DFT results

Aluminum on the boron site in CoBO3 in R-3c was studied in r2SCAN with HSE06 band edges, where its unpaired electrons (charge +1) equals 1, its unpaired electrons (charge 0) equals 0.00 and its unpaired electrons (charge -1) equals 3. Within r2SCAN with HSE06 band edges, chlorine on the oxygen site in Hf2BaO5 in C2/m (4i site at (0.3, 0, 0.62)) (remark: further charges may be stable) is found to have a unpaired electrons (charge +1) of 0.00 and a unpaired electrons (charge 0) of 1. F on S's site in NaS2 in I-42d (site 16e at 0.03 0.25 0.3) was studied in r2SCAN with HSE06 band edges (remark: further charges may be stable), where its unpaired electrons (charge 0) equals 1 and its unpaired electrons (charge -1) equals 0.00. Interstitial hydrogen in SnNa2K3P3 in Cmce was studied in r2SCAN+rVV10 with HSE06 band edges (remark: further charges may be stable), where its unpaired electrons (charge +1) equals 0.00 and its unpaired electrons (charge 0) equals 1.